Computed values

compound  symmetry  system  functional  remark  result
trigonal ordered ZrPtSe3.5Te0.5  P3m1  strained +2.4% in shear between [1-100] and [11-20]  HSE06+D3(BJ)  -  N(E) within ~0.4 eV of EF 0.102 states/eV per atom
pyrite LiO2  -  at 5 gigapascals  LDA  -  N(E) within ~0.4 eV of EF 1.097 states/eV per atom
monoclinic Ba-Ag-Ni-Al compound BaAgNiAl5  C2/m  under uniaxial strain of +0.75% in the [010] direction  LDA  -  N(E) within ~0.4 eV of EF 0.326 states/eV per atom
orthorhombic Ba-Ni-Zn compound BaNi2Zn3  Cmcm  strained +1.12% in shear between [001] and [010]  GGA-PBEsol  -  N(E) within ~0.4 eV of EF 0.577 states/eV per atom; strain energy 0.314 meV atom⁻¹; shearing stress 0.529 GPa
cubic gold tin antimonide AuSnSb  P-43m  -  revTPSS  doubtful  N(E) within ~0.4 eV of EF 0.339 states/eV per atom
trigonal tantalum tungsten molybdenum carbide TaW4MoC6  P3m1  -  GGA-PBEsol  -  N(E) within ~0.4 eV of EF 0.428 states/eV per atom
orthorhombic lead oxide PbO2  Pnma  under biaxial strain of +1.5% in the (010) plane, other dimensions fixed  r²SCAN  doubtful: the average over energy may be far from the value at the Fermi level itself, and can even change the other way  N(E) within ~0.4 eV of EF 0.579 states/eV per atom
HT-TiPtGe  -  under biaxial strain of -1.5% in the (001) plane  r²SCAN  doubtful: the average over energy may be far from the value at the Fermi level itself, and can even change the other way  N(E) within ~0.4 eV of EF 0.393 states/eV per atom
orthorhombic Ti-Nb-Al compound TiNbAl6  Cmme  -  LDA (VWN)  -  N(E) within ~0.4 eV of EF 0.317 states/eV per atom
rhombohedral Y8InSb3Te4  R-3m  -  GAM  -  N(E) within ~0.4 eV of EF 0.387 states/eV per atom
tetragonal Fe-Pd-Pt-Ni compound FePdPt2Ni4  P-4m2  -  GGA-PBEsol  -  N(E) within ~0.4 eV of EF 1.208 states/eV per atom; spin polarization P close to the Fermi level -40.23 %; maximum atom-resolved spin moment 2.900 μB
Ge13Sn3  R3m  -  GGA-PBEsol  -  N(E) within ~0.4 eV of EF 0.076 states/eV per atom